First-principles data

bare Mo(110), bis(tert-butylimido)bis(dimethylamido)molybdenum adsorbed on a full inhibitor layer of pyridine (bound by pyridine → C5H4N* + ½ H2; 4.6 per nm²), less one molecule per cell,, 1.54 nm² cell / transition-state theory on r2SCAN+rVV10 (remark: not checked against measurements; its electronic state is in doubt; with estimated vibrations) / Arrhenius activation energy of molecular desorption (250 °C): 0.75 eV / log10 of the prefactor of molecular desorption in s⁻¹ (250 °C): 19.7 / log10 of the rate constant of molecular desorption in s⁻¹ (150 °C): 10.7 / log10 of the rate constant of molecular desorption in s⁻¹ (250 °C): 12.5
bare Cu(111), (diisopropylamino)silane adsorbed on a full inhibitor layer of butanethiol (bound by BuSH → C4H9S* + ½ H2; 6.1 per nm²), 1.48 nm² cell, gas at 10 Pa / transition-state theory on r2SCAN+rVV10 (remark: not checked against measurements; with estimated vibrations) / log10 of the equilibrium fractional coverage by the intact molecule, ignoring reactions (250 °C): -11.0
isolated Al⁰–Ba⁰ atom pair, lowest electronic state found, relative to the separate atoms / scalar-relativistic MP2 (remark: not checked against measurements; less sure, as one determinant describes the pair poorly) / interaction energy (0.45 Å apart): 1784.0 eV
gas-phase dissociation GaMe3(C2H4) → GaMe2(C2H4) + CH3 / B2GP-PLYP-D3(BJ)//ωB97X-D3(BJ) (remark: not checked against measurements) / bond dissociation energy at 0 K: 2.69 eV
gaseous MoCl4(NEt2), name: tetrachloro(diethylamido)molybdenum / PBE0-D3(BJ)//ωB97X-D3(BJ) (remark: not checked against measurements) / vertical ionization energy: 8.22 eV / vertical electron affinity: 2.70 eV / adiabatic electron affinity: 3.43 eV / anion vertical detachment energy: 3.65 eV
amorphous indium gallium oxide with an atomic In:Ga ratio of 1:1, O atom (bonded to 1 In and 2 Ga; 2.96 Å from the defect) at interstitial H (charge -1; as H on metal; nearest metals In at 1.8 Å, Ga at 2.7 Å, In at 2.8 Å, Ga at 2.9 Å and Ga at 3.1 Å) / HSE06 on r2SCAN geometries (remark: such values missed their lab check; a learned potential made the glass; usually not the lowest form at this charge) / quadrupole coupling C_Q of ¹⁷O: 4.88 MHz
gaseous CCl3Br, name: bromotrichloromethane / binary-encounter-Bethe (BEB) theory on Hartree-Fock orbitals with an ωB97M-V threshold (remark: not checked against measurements) / total electron-impact ionization cross section at 100 eV: 13.9 Å² / total electron-impact ionization cross section at 200 eV: 10.7 Å² / total electron-impact ionization cross section at 500 eV: 6.16 Å² / total electron-impact ionization cross section at 1000 eV: 3.70 Å²
ZnF2(110) slab, reaction Zn(CH3)* + F* + Al(CH3)3(g) → Zn(CH3)2* + AlF(CH3)2(g) at a top Zn atom (originally bonded to 5 F), 1.65 nm² cell / r2SCAN+rVV10 (remark: not checked against measurements; a state may be metastable) / reaction energy of the ligand's uptake: 0.78 eV